First-principles data

crystal & space group & system & functional & remark & result \\
\hline
(11-20) PtNi2Si3 surface & R3m & thickness t = 7.4 Å & HSE12 & doubtful: it includes the strain energy of another functional's geometry & surface energy 1.5 J/m2 \\
YI3 & - & Va_I^{×} center (2-fold site) in a sheet, 32-atom simulation cell & GGA-PBEsol & - & height between the outermost atoms 4.673 Å; mean outward shift of the defect site's first shell of neighbours 0.052 Å; largest shift of a host atom 0.123 Å \\
Ta2WMo3N4 & P4mm & - & r²SCAN & - & lattice constant a 3.015 Å; lattice constant c 12.58 Å; density 12.92 g/cm³; mean distance to the nearest neighbour 2.166 Å; shortest distance between two atoms 2.163 Å \\
HRhS2 & Pmn2_1 & two-dimensional crystal, 1L & GW (G0W0 from r2SCAN) & - & calculated smallest direct gap 1.667 eV \\
Ca3Cu7Zn2 & C2/m & Va_Cu^{×} center (6-fold site), 36-atom simulation cell & r2SCAN+D4 & - & density of states within about 0.4 eV of the Fermi level 0.443 states/eV per atom \\
(10-10) PbSe surface & P6_3/mmc & thickness t = 14.6 Å & GGA-PBEsol & - & ionization energy 4.5 eV \\
ZrAuGa & F-43m & (110) surface, 13.2 Å film & HISS+SOC & - & calculated band gap 0.0 eV \\
Cu3AsS4 & Pmn21 & Fe substituting for As, 1 in 4 & GGA-PBEsol & - & lattice constant a 7.290 Å; lattice constant b 6.308 Å; lattice constant c 6.078 Å; mean distance from the doped site to its 4 nearest neighbours 2.168 Å; change in volume per atom -1.296 % \\
Nb4VSn2 & R-3m & - & SevenNet-0 (machine-learned potential) & - & volume 19 Å³/atom \\
(101) MoIr5Al4 surface & P4/mmm & thickness t = 5.7 Å & HSE06 & - & density of states within about 0.2 eV of the Fermi level 0.375 states/eV per atom \\
Pt2BiSbAs2 & P2_1 & - & HSE06 & doubtful: it includes the strain energy of another functional's geometry & energy of formation -0.5 eV/atom \\
Cr4CuTe8 & F-43m & - & GGA-PBEsol & - & net moment 0.8 μB/atom \\